Computed values

Within r2SCAN+D3(BJ), a 2D slab of orthorhombic Sn2ZnO3 (space group Pmn21, #31) (1 monolayer) (remark: doubtful) is found to have an orientationally averaged effective hole mass (harmonic average) of 2.155 mₑ.

Within r²SCAN, tetragonal AuAlS2 (space group P42/m, #84) is found to have an orientationally averaged effective hole mass (harmonic average) of 0.929 mₑ.

orthorhombic Sn3TeO4Br2 (space group Amm2, #38) was studied in MS0, where its orientationally averaged effective hole mass (harmonic average) equals 0.745 mₑ.

CsK2CdF5 (space group Immm) was studied in LDA (remark: doubtful), where its orientationally averaged effective hole mass (harmonic average) equals 1.764 mₑ.

A 2D slab of monoclinic Sn3GeSSe7 (space group Cm, #8) (1 monolayer) was studied in r2SCAN+D3(BJ), where its orientationally averaged effective hole mass (harmonic average) equals 0.362 mₑ.

Within r²SCAN, trigonal CsRbZn2P2 (space group P-3m1, #164) is found to have an orientationally averaged effective hole mass (harmonic average) of 0.219 mₑ.

Within r²SCAN, tetragonal SrPdTe (space group I41md, #109) (remark: doubtful: the gap is so narrow that the bands may be inverted) is found to have an orientationally averaged effective hole mass (harmonic average) of 0.412 mₑ.

Within PBEsol, trigonal HgMg2Se2Te (space group P3m1, #156) is found to have an orientationally averaged effective hole mass (harmonic average) of 0.147 mₑ.

A 2D slab of monoclinic ZrTiS4 (space group P2/m, #10) (2-layer slab) was studied in BEEF-vdW, where its orientationally averaged effective hole mass (harmonic average) equals 0.224 mₑ.

TlSbO4 (space group Cmmm) was studied in HSE06 (remark: doubtful), where its orientationally averaged effective hole mass (harmonic average) equals 1.197 mₑ.

Within PBEsol, monoclinic Sr3Ca3Ga4P8 (space group C2, #5) is found to have an orientationally averaged effective hole mass (harmonic average) of 0.300 mₑ and an enthalpy of mixing ΔH_mix from the C2/c end members Sr3Ga2P4 and Ca3Ga2P4 of 7.295 meV atom⁻¹.

Within r²SCAN, rhombohedral Zn3CdO8 (space group R-3, #148) is found to have an orientationally averaged effective hole mass (harmonic average) of 1.156 mₑ.

Within LDA, LaAgMoWO8 (space group I-4) is found to have an orientationally averaged effective hole mass (harmonic average) of 5.725 mₑ.

Within r²SCAN, Cu2CdGeS4 (space group I-42m) is found to have an orientationally averaged effective hole mass (harmonic average) of 0.361 mₑ and a median energy of optical transitions of 4.834 eV.

YAgSTe (space group P21) was studied in LDA, where its orientationally averaged effective hole mass (harmonic average) equals 0.495 mₑ.

trigonal CaMg2S3 (space group P-3m1, #164) was studied in PBEsol+D3, where its orientationally averaged effective hole mass (harmonic average) equals 0.500 mₑ.

NaAg3ZrSe2S2 (space group Cmm2) was studied in GAM, where its orientationally averaged effective hole mass (harmonic average) equals 0.834 mₑ, its Hill shear modulus equals 9.66 GPa, its modulus of elasticity (Hill average) equals 25.28 GPa, its highest zone-center phonon frequency of the computed cell equals 334.1 1/cm, its enthalpy of mixing ΔH_mix from the P-43m end members NaAg3ZrSe4 and NaAg3ZrS4 equals -1.301 meV atom⁻¹ and its Poisson's ratio (Hill) equals 0.309.

Within PBEsol, tetragonal CsNa2TaS4 (space group I-42m, #121) (remark: doubtful) is found to have an orientationally averaged effective hole mass (harmonic average) of 1.452 mₑ.

Within rVV10, a 2D slab of orthorhombic Bi2Te3 (space group Pnma, #62) (1 monolayer) is found to have an orientationally averaged effective hole mass (harmonic average) of 0.557 mₑ.

rhombohedral SnGe4S2Te3 (space group R3m, #160) was studied in PBEsol, where its orientationally averaged effective hole mass (harmonic average) equals 0.114 mₑ.

Ga2ScIn3N6 (space group P1) was studied in SOGGA11 (remark: doubtful), where its orientationally averaged effective hole mass (harmonic average) equals 0.430 mₑ.

monoclinic InSeF (space group C2/m, #12) was studied in LDA, where its orientationally averaged effective hole mass (harmonic average) equals 0.634 mₑ, its Hill shear modulus equals 12.62 GPa, its modulus of elasticity (Hill average) equals 33.44 GPa and its Poisson's ratio (Hill) equals 0.325.

NaCuC2 (space group P4/mmm) was studied in PBEsol (remark: doubtful), where its orientationally averaged effective hole mass (harmonic average) equals 1.585 mₑ.

Within r2SCAN+rVV10, monoclinic Pt2SSe2Te (space group P21, #4) is found to have an orientationally averaged effective hole mass (harmonic average) of 0.736 mₑ.

Within r²SCAN, Y3LuZn4P4O4 (space group Pm) is found to have an orientationally averaged effective hole mass (harmonic average) of 0.363 mₑ and an enthalpy of mixing ΔH_mix from the R-3m end members LuZnPO and YZnPO of 0.474 meV atom⁻¹.

Within HISS, orthorhombic CsKPtTe2 (space group Imm2, #44) is found to have an orientationally averaged effective hole mass (harmonic average) of 0.619 mₑ, a Hill shear modulus of 8.03 GPa, a modulus of elasticity (Hill average) of 21.69 GPa, a Poisson's ratio (Hill) of 0.351, a speed of sound (longitudinal, polycrystalline) of 2.469 km s⁻¹ and a polycrystalline shear wave velocity of 1.183 km s⁻¹.

monoclinic Y4Se3STe2 (space group C2, #5) was studied in r²SCAN (remark: doubtful), where its orientationally averaged effective hole mass (harmonic average) equals 0.394 mₑ.

Within r2SCAN+D3(BJ)-ATM, rhombohedral Na2TiTeO6 (space group R-3, #148) is found to have an orientationally averaged effective hole mass (harmonic average) of 2.413 mₑ.

monoclinic Pb3S2Se (space group P21/m, #11) was studied in r²SCAN, where its orientationally averaged effective hole mass (harmonic average) equals 0.146 mₑ.

orthorhombic Ca2CdO3 (space group Immm, #71) was studied in r2SCAN+D3(BJ) (remark: doubtful), where its orientationally averaged effective hole mass (harmonic average) equals 1.145 mₑ.

Within LDA, monoclinic HgZn2Se3 (space group Cc, #9) is found to have an orientationally averaged effective hole mass (harmonic average) of 0.096 mₑ.

cubic Na2MnH6 (space group Fm-3m, #225) was studied in PBEsol, where its orientationally averaged effective hole mass (harmonic average) equals 0.980 mₑ, its Hill shear modulus equals 14.25 GPa, its modulus of elasticity (Hill average) equals 35.18 GPa, its elastic modulus C11 equals 40.01 GPa, its elastic modulus C12 equals 13.14 GPa and its elastic modulus C44 equals 14.81 GPa.